DFT results

Formula; Case; Method; Remark; Result
methylated amorphous SiO2 with 2.8 × 10¹⁴ Si-CH3/cm² and 1.4 × 10¹⁴ OH/cm² (SiOCH model); "reaction O-H* + Si2Cl6 → O-Si(SiCl3)Cl2* + HCl at a full inhibitor layer of (dimethylamino)trimethylsilane (bound by SiMe3(NMe2) + H* → SiC3H9* + C2H7N; 0.7 per nm²), 1.45 nm² cell"; optB88-vdW//r2SCAN+rVV10; "not checked against measurements; one patch of a glass that a learned potential made; the slab may have a lower form"; "apparent barrier (transition state vs. separated reactants) 0.70 eV; activation barrier from the adsorbed state 1.42 eV; transition-state destabilization by the inhibitor (positive if raised), inhibited minus uninhibited surface at their respective best sites 0.55 eV; energy change of reaction from isolated reactants to adsorbed products -0.58 eV; reaction energy from the separated reactants to the separated products -0.20 eV"
amorphous Si3N4 with surface densities of 4.3 NH2 and 4.3 NH per nm²; "reaction [C2H4S2]H* + MoO2Cl2 → [C2H4S2]MoO2Cl* + HCl at a full inhibitor layer of 1,2-ethanedithiol (bound by ethanedithiol + NH2* → C2H5S2* + NH3; 3.4 per nm²), 1.16 nm² cell"; ωB97M-V//r2SCAN+rVV10; "not checked against measurements; its edge-sharing tetrahedra may be unusually reactive; one patch of a glass that a learned potential made; the reference layer relaxed to a lower form; the slab has a lower form"; "apparent barrier (transition state vs. separated reactants) 0.34 eV; activation barrier from the adsorbed state 1.09 eV; energy change of reaction from isolated reactants to adsorbed products -0.38 eV; reaction energy from the separated reactants to the separated products -0.09 eV"
amorphous Al2O3 with 7.2 OH per 100 Å² of surface; reaction O-H* + Hf(MeCp)2Me2 → O-Hf(MeCp)Me2* + MeCpH (Hf(MeCp)2Me2 = dimethylbis(methylcyclopentadienyl)hafnium), 2.22 nm² cell; rev-vdW-DF2//r2SCAN+rVV10; "r2SCAN+rVV10 missed its lab check on barriers; one patch of a glass that a learned potential made; the slab has a lower form"; apparent barrier (transition state vs. separated reactants) -0.01 eV
amorphous HfO2 with 6.7 OH per nm²; "reaction O-[C5H13O2Si]* + HfCp2Me2 → O-Hf(C5H5)2Me* + [C5H13O2Si]Me* (HfCp2Me2 = bis(cyclopentadienyl)dimethylhafnium) at a full inhibitor layer of trimethoxy(propyl)silane (bound by Si(nPr)(OMe)3 + H* → SiC5H13O2* + CH4O; 2.5 per nm²), less one molecule per cell,, 1.19 nm² cell"; rev-vdW-DF2//r2SCAN+rVV10; "not checked against measurements; an unconfirmed saddle; one patch of a glass that a learned potential made"; "apparent barrier (transition state vs. separated reactants) 1.34 eV; activation barrier from the adsorbed state 2.25 eV"
bare (0001) face of ruthenium; "reaction Ru(C6H6)(chd) → C12H13Ru* + H* (by C-H scission; Ru(C6H6)(chd) = (benzene)(1,3-cyclohexadiene)ruthenium) at a full inhibitor layer of acetylacetone (enol) (bound by Hacac → C5H7O2* + ½ H2; 2.5 per nm²), less one molecule per cell,, 1.57 nm² cell"; r2SCAN+rVV10; "not checked against measurements; a spectator ligand has slipped on or left its metal"; "apparent barrier (transition state vs. separated reactants) 0.09 eV; activation barrier from the adsorbed state 1.08 eV; transition-state destabilization by the inhibitor (positive if raised), inhibited minus uninhibited surface at their respective best sites 3.22 eV; energy change of reaction from isolated reactants to adsorbed products -0.53 eV"
bare W(110); "reaction HfCp(NMe2)3 → C11H22HfN3* + H* (by C-H scission; HfCp(NMe2)3 = (cyclopentadienyl)tris(dimethylamido)hafnium) at a full inhibitor layer of 1,2,4-triazole (bound by triazole → C2H3N3*; 2.7 per nm²), less one molecule per cell,, 1.48 nm² cell"; rev-vdW-DF2//r2SCAN+rVV10; not checked against measurements; "apparent barrier (transition state vs. separated reactants) -1.59 eV; activation barrier from the adsorbed state 0.53 eV; transition-state destabilization by the inhibitor (positive if raised), inhibited minus uninhibited surface at their respective best sites 1.07 eV; energy change of reaction from isolated reactants to adsorbed products -2.86 eV"
bare (111) face of copper; "reaction RuCp2 → C10H9Ru* + H* (by C-H scission; RuCp2 = bis(cyclopentadienyl)ruthenium) at a full inhibitor layer of acetylacetone (enol) (bound by Hacac → C5H7O2* + ½ H2; 2.7 per nm²), 1.48 nm² cell"; rev-vdW-DF2//r2SCAN+rVV10; "not checked against measurements; the inhibitors move aside, over an unknown barrier"; "apparent barrier (transition state vs. separated reactants) 1.22 eV; activation barrier from the adsorbed state 1.59 eV; transition-state destabilization by the inhibitor (positive if raised), inhibited minus uninhibited surface at their respective best sites 0.75 eV; energy change of reaction from isolated reactants to adsorbed products 0.53 eV"